Calculated properties

- ordered Sn$_{0.4}$Ge$_{0.6}$Se in C2/m, no. 12: PBEsol average distance from the Se site to its 6 nearest neighbors 2.863 Å